Calculated properties

DFT-LDA gives layered hexagonal AlN alloyed with Y (33.3% of the cation sublattice), flat layers imposed (clamped to the wurtzite phase's (0001) plane at -3% biaxial strain, one quasi-random Al32Y16N48 cell) (remark: the same calculation in HSE06 missed its lab check) a calculated bandgap energy (counting any defect levels) of 1.68 eV.
r²SCAN+rVV10 gives H-MoSTe on MoSe2 (bilayer, AbA CaC, Te-Mo-S bottom to top) (sites lettered from the bottom, anions in capitals, strained to a common lattice) (remark: not checked against measurements) a calculated bandgap energy of 0.65 eV.
HSE06 on r²SCAN+rVV10 geometries gives AlN:Zn,Ti (16.7 and 16.7 cat%, respectively), layered hexagonal structure with the layers fixed flat (clamped to the wurtzite phase's (0001) plane at +3% biaxial strain, one quasi-random Al32Zn8Ti8N48 cell) (remark: this method missed its lab check) a calculated bandgap energy (counting any defect levels) of 1.25 eV.
r²SCAN+rVV10 gives polar Pca2₁ ZrO2 containing La on 12.5% of cation sites together with compensating O-site vacancies on 3.12% of O sites (clamped to the polar phase's (001) plane at -2% biaxial strain, in its own lowest orientation, one quasi-random Zr28La4O62 cell) (remark: not checked against measurements; the best-oriented polar phase is strongly distorted) a calculated bandgap energy (counting any defect levels) of 4.10 eV.
HSE06 on r²SCAN+rVV10 geometries gives an antiparallel bilayer of CdI2-type CaBr2 with AbC AcB stacking (sites lettered from the bottom, anions in capitals) (remark: not checked against measurements) a calculated bandgap energy of 6.12 eV.
HSE06 on r²SCAN+rVV10 geometries gives wurtzite Al0.75Sc0.25N:O with 6.25% anion-site substitution and 2.08% of cation sites vacant for charge compensation ((0001) film at -2% biaxial strain, one quasi-random Al35Sc12N45O3 cell, uniform polarization reversal through the layered hexagonal structure) a calculated bandgap energy (at the transition state) of 3.12 eV.
HSE06 on r²SCAN+rVV10 geometries predicts that polar orthorhombic (Pca21) HfO2 with N on 3.12% of the anion sites and compensating vacancies on 1.56% of the O sites ((111) film at +2% biaxial strain, Hf32O61N2 cell, uniform polarization reversal through the tetragonal structure) (remark: the tetragonal structure is distorted) has a calculated bandgap energy (at the transition state) of 5.08 eV.
DD-PBE0 on r²SCAN+rVV10 geometries predicts that an anatase TiO2/SiO2 (100) superlattice (2 and 1 cation planes in turn, stress-free, space group P1) (remark: not checked against measurements) has a calculated bandgap energy of 3.92 eV.
HSE06 on r²SCAN+rVV10 geometries predicts that La- and Nb-codoped o-ZrO2 (Pca2₁), La at 6.25% and Nb at 6.25% of the cation sublattice ((001) film at +2% biaxial strain, one quasi-random Zr28La2Nb2O64 cell, uniform polarization reversal through the tetragonal structure) (remark: the tetragonal structure is no minimum here, so the path may pass by others) has a calculated bandgap energy (at the transition state) of 4.87 eV.
HSE06 on r²SCAN+rVV10 geometries predicts that antipolar orthorhombic Pbca HfO2 (clamped to the polar phase's (101) plane at +3% biaxial strain, in its own lowest orientation) (remark: not checked against measurements) has a calculated bandgap energy of 5.87 eV.
HSE06 on r²SCAN+rVV10 geometries predicts that AlN:Zn,Hf (16.7 and 16.7 cat%, respectively), layered hexagonal structure with the layers fixed flat (clamped to the wurtzite phase's (0001) plane at -2% biaxial strain, one quasi-random Al32Zn8Hf8N48 cell) (remark: this method missed its lab check) has a calculated bandgap energy (counting any defect levels) of 2.46 eV.
DD-PBE0 on r²SCAN+rVV10 geometries gives Zn/Sb co-substituted rutile TiO2 (4 Zn and 8 Sb per 12 f.u., each replacing one Ti) (lowest arrangement found, stress-free, space group P42/mnm) (remark: not checked against measurements) a calculated bandgap energy of 3.14 eV.